First-principles data

beta-Ge3N4 in P63/m, neutral N vacancy (site 2 of 2), 28-atom cell
functional: DFT-PBEsol
remark: doubtful
net spin moment of the cell: 0.388 μB
largest spin moment on one atom: 0.065 μB

mawbyite (H₂PbFe₂As₂O₁₀), Pt atom occupying a Fe lattice site (PtFe), 16.7% Pt doping
functional: DFT-PBE
remark: not the ground state
net spin moment of the cell: 24 μB
largest spin moment on one atom: 3.718 μB

B20 CoGe, In atom occupying a Ge lattice site (InGe), substituted fraction x = 1/16
functional: DFT-PBEsol
remark: doubtful
net spin moment of the cell: 0.463 μB
largest spin moment on one atom: 0.043 μB

Li3SrGaTe4 in P-43m, Ti substituting for Ga, 1 in 4
functional: PBE+U
remark: doubtful: the moment doesn't fit the electron count, so bands are partly filled on this k-mesh
net spin moment of the cell: 0.750 μB
largest spin moment on one atom: 0.709 μB

BaMg2Bi2 in P-3m1, neutral Bi vacancy, under +1.5% of biaxial strain in the (0001) plane, 30-atom cell
functional: r2SCAN+D4
remark: doubtful
net spin moment of the cell: 0.333 μB
largest spin moment on one atom: 0.013 μB

SiGeN₂O in #4, F atom occupying an O lattice site (FO), 25% F doping
functional: PBEsol+D3(BJ)
net spin moment of the cell: 1 μB
largest spin moment on one atom: 0.217 μB

ZrSi₅C₆ in #146, neutral vacancy on the Si sublattice (VSi) (site 3 of 3), 24-atom host supercell
functional: DFT-PBE
remark: doubtful: the moment doesn't fit the electron count, so bands are partly filled on this k-mesh
net spin moment of the cell: 1.85 μB
largest spin moment on one atom: 0.302 μB

WSeTe in #186, vanadium atom occupying a W lattice site, biaxial ε∥ = -1.5% on (0001), doping level 1/8
functional: DFT-HSE06
remark: doubtful
net spin moment of the cell: 0.500 μB
largest spin moment on one atom: 0.647 μB

VAlSe₄ in #82, Mo atom occupying a vanadium lattice site (Mo(V)), substituted fraction x = 1/5
functional: DFT-PBE
remark: doubtful: the moment doesn't fit the electron count, so bands are partly filled on this k-mesh
net spin moment of the cell: 0.739 μB
largest spin moment on one atom: 0.411 μB

TiSiC₂ in #160, neutral vacancy on the Ti sublattice (VTi), 28-atom host supercell
functional: DFT-PBEsol
net spin moment of the cell: 2 μB
largest spin moment on one atom: 0.345 μB

ZrLi₂TeO₆ in #146, Pb atom occupying a Li lattice site (PbLi) (site 2 of 2), 25% Pb doping
functional: LAK
remark: doubtful
net spin moment of the cell: 1 μB

antifluorite Li₂Se in #225, I atom occupying a Se lattice site (ISe), substituted fraction x = 1/16
functional: DFT (LDA)
remark: doubtful
net spin moment of the cell: 0.066 μB
largest spin moment on one atom: 0.001 μB

WMoS4 in P-6m2, Cl substituting for S (next to 3 W), 1 in 16
functional: DFT-PBE
remark: doubtful
net spin moment of the cell: 0.169 μB
largest spin moment on one atom: 0.029 μB

cubic BaSnO3 in Pm-3m, Fe substituting for Sn, 14.3% Fe
functional: DFT-PBE
net spin moment of the cell: 4 μB
largest spin moment on one atom: 3.374 μB

ordered Ge₁.₅Si₁.₅N₄ in #6, Al atom occupying a Si lattice site (AlSi) (site 1 of 3), substituted fraction x = 1/6
functional: DFT-r2SCAN
remark: doubtful
net spin moment of the cell: 0.029 μB
largest spin moment on one atom: 0.005 μB

wurtzite SiC, neutral vacancy on the Si sublattice (VSi), 36-atom host supercell
functional: DFT-r2SCAN
net spin moment of the cell: 2.001 μB
largest spin moment on one atom: 0.366 μB

rock-salt BaS in #225, La atom occupying a Ba lattice site (LaBa), 25% La doping
functional: r2SCAN+rVV10
remark: doubtful
net spin moment of the cell: 0.248 μB
largest spin moment on one atom: 0.075 μB

SnPb₂I₆ in #164, S atom occupying an I lattice site (SI) (site 1 of 3), substituted fraction x = 1/24
functional: PBE+D3(BJ)
remark: doubtful: the moment doesn't fit the electron count, so bands are partly filled on this k-mesh
net spin moment of the cell: 0.896 μB
largest spin moment on one atom: 0.197 μB

ordered Sc₀.₅Al₀.₅N in #156, neutral Cu interstitial (Cuᵢ), 36-atom host supercell
functional: PW91
net spin moment of the cell: 1 μB
largest spin moment on one atom: 0.247 μB

Sc5In3N8 in Cm, Cd substituting for In (site 1 of 3), 1 in 6
functional: TPSS
remark: doubtful
net spin moment of the cell: 0.413 μB
largest spin moment on one atom: 0.058 μB

MoW₂S₃Se₃, P atom occupying a Se lattice site (PSe) (site 3 of 3) in a sheet, 11.1% P doping
functional: DFT-HSE06
remark: doubtful
net spin moment of the cell: 1 μB

ordered Mg₀.₅Zn₀.₅O in #166, neutral vacancy on the Zn sublattice (VZn), 28-atom host supercell
functional: LDA (VWN)
remark: doubtful: the moment doesn't fit the electron count, so bands are partly filled on this k-mesh
net spin moment of the cell: 1.81 μB
largest spin moment on one atom: 0.123 μB

HfPN₃ in #38, Ge atom occupying a P lattice site (GeP), substituted fraction x = 1/6
functional: DFT-r2SCAN
remark: doubtful: the moment doesn't fit the electron count, so bands are partly filled on this k-mesh
net spin moment of the cell: 0.630 μB
largest spin moment on one atom: 0.044 μB

PdK₂C₂ in #164, neutral vacancy on the C sublattice (VC), 30-atom host supercell
functional: DFT-PBE
net spin moment of the cell: 1.999 μB